Calculated properties

crystal; case; functional; remark; result
α-cristobalite SiO2(101) with 4.9 single silanols per nm²; "band of the Si-O stretch of OH bonded to Si (mixed with the bend of OH bonded to Si; motion of the slab's own bonds; the lower in wavenumber of 2 such; one mode per cell) at the reacting site before the step Zr-O-H* + Hf(NMe2)4 → Zr-O-Hf(NMe2)3* + HNMe2 (earlier: ZrCl4 binds at O-H and loses Cl as HCl, then H2O replaces the grafted group's Cl with OH, releasing HCl (three times)), 1.6 nm² cell"; r2SCAN+rVV10; -; "mean internuclear distance r of the bonds taking part in the stretch 1.614 angstrom; Cartesian harmonic force constant k coupling the two atoms along their bond 28.0 eV/Å²; proportion of the band due to the named motion 47 %"
clean (0001) surface of ruthenium; "band of the C-C stretch of CH3 bonded to C (the lower in wavenumber of 2 such; one mode per cell) at the reacting site after the step AlMe2(OiPr) → AlMe(OiPr)* + Me*, 1.0 nm² cell"; rev-vdW-DF2; the product may have lower forms; mean internuclear distance r of the bonds taking part in the stretch 1.521 angstrom
bare Ir(111); "band of the symmetric Mo-F stretch of F bonded to Ir and Mo (mixed with the skeletal bend at Mo bonded to five F and Ir; the higher in wavenumber of 2 such; one mode per cell) at the reacting site after the step MoF6 → MoF5* + F*, 1.0 nm² cell"; rev-vdW-DF2; the product may have lower forms; mean internuclear distance r of the bonds taking part in the stretch 2.144 angstrom
Si(100)-(2×1), with one OH and one H on each dimer, and every OH on the same side of the row; "band of the symmetric Hf-O stretch of O bonded to Hf and Si (mixed with the Si-O stretch of O bonded to Hf and Si; one mode per cell) at the reacting site after the step O-H* + O-HfCl3* → (O)2HfCl2* + HCl (earlier: HfCl4 binds at O-H and loses Cl as HCl), 1.2 nm² cell"; r2SCAN+rVV10; the product may have lower forms; "mean internuclear distance r of the bonds taking part in the stretch 1.921 angstrom; Cartesian harmonic force constant k coupling the two atoms along their bond 21.7 eV/Å²; proportion of the band due to the named motion 60 %"
(10-10) face of AlN whose topmost Al atoms each carry one OH and whose topmost N atoms each carry one H; band of the O-H stretch of weakly hydrogen-bonded OH bonded to Al (one mode per cell) at the reacting site after the step O-H* + MoO2Cl2 → O-MoO2Cl* + HCl, 0.9 nm² cell; r2SCAN+rVV10; the product may have lower forms; "mean internuclear distance r of the bonds taking part in the stretch 0.964 angstrom; Cartesian harmonic force constant k coupling the two atoms along their bond 48.8 eV/Å²; d(H···O) 2.53 angstrom"
β-Si3N4(0001) surface terminated with 6.0 NH2 and 6.0 NH per nm²; "band of the N-H stretch of hydrogen-bonded NH2 bonded to Si (the lower in wavenumber of 2 such; one mode per cell) at the reacting site after the step N-HfCl(NH2)2* + NH3 → N-Hf(NH2)3* + HCl (earlier: HfCl4 binds at N-H and loses Cl as HCl, then NH3 replaces the grafted group's Cl with NH2, releasing HCl (twice)), 1.5 nm² cell"; rev-vdW-DF2; the product may have lower forms; mean internuclear distance r of the bonds taking part in the stretch 1.037 angstrom
hydroxylated m-HfO2(-111) (2.3 terminal OH and 2.3 μ-OH per nm²); "band of the Hf-O stretch of OH bonded to Hf (mixed with the torsion of OH bonded to Hf; one mode per cell) at the reacting site before the step O-H* + InMe3 → O-InMe2* + CH4, 1.3 nm² cell"; r2SCAN+rVV10; -; "mean internuclear distance r of the bonds taking part in the stretch 2.037 angstrom; Cartesian harmonic force constant k coupling the two atoms along their bond 12.6 eV/Å²; proportion of the band due to the named motion 75 %"
InGaZnO4 (amorphous, surface OH: 6.9 nm⁻²); "band of the Hf-Cl stretch of Cl bonded to Hf (the lower in wavenumber of 2 such; one mode per cell) at the reacting site before the step O-H* + O-HfCl3* → (O)2HfCl2* + HCl (earlier: HfCl4 binds at O-H and loses Cl as HCl), 1.2 nm² cell"; rev-vdW-DF2; one small patch, and a learned potential made the glass; mean internuclear distance r of the bonds taking part in the stretch 2.420 angstrom